Computed values

Q: What does r2SCAN meta-GGA give for a (02-21)-oriented surface of Sn15ZrS32 in R-3m?
A: The valence band maximum below the vacuum level is 5.98 eV.

Task: estimate the r²SCAN+rVV10 result for a (01-12)-oriented surface of magnesium cyanamide in R-3m.
Answer: valence band maximum below the vacuum level 5.66 eV

Q: What does r²SCAN+rVV10 give for a (110)-oriented surface of ZnK2GeTe4 in I-42m?
A: The valence band maximum below the vacuum level is 3.26 eV.

Q: What does r2SCAN meta-GGA give for a (107)-oriented surface of Sr4Ba3O7 in Immm?
A: The valence band maximum below the vacuum level is 3.28 eV.

Q: What does r2SCAN meta-GGA give for a (001)-oriented surface of powellite (calcium molybdate)?
A: The valence band maximum below the vacuum level is 7.74 eV.

Q: What does r²SCAN+rVV10 give for a (110)-oriented surface of ordered Sn0.5Ge0.5O2 in P-421m?
A: The valence band maximum below the vacuum level is 7.82 eV.

Q: What does r2SCAN meta-GGA give for a (111)-oriented surface of Al4La2O9 in Pbam?
A: The valence band maximum below the vacuum level is 5.78 eV.

Q: What does r²SCAN+rVV10 give for the (0001) surface of rhombohedral Al4C3 in R-3m?
A: The valence band maximum below the vacuum level is 4.16 eV.

Task: estimate the r²SCAN+U result for a (010)-oriented surface of WZn2O4 in C2/c.
Answer: valence band maximum below the vacuum level 6.06 eV

Q: What does r²SCAN+U+rVV10 give for a (10-14)-oriented surface of rhodochrosite (manganese(II) carbonate) in R-3c?
A: The valence band maximum below the vacuum level is 6.12 eV.

Task: estimate the r²SCAN+U result for a (001)-oriented surface of MnB2O4 in Pbcn.
Answer: valence band maximum below the vacuum level 5.59 eV

Q: What does r2SCAN meta-GGA give for a (010)-oriented surface of CdYCsTe3 in Cmcm?
A: The valence band maximum below the vacuum level is 2.90 eV.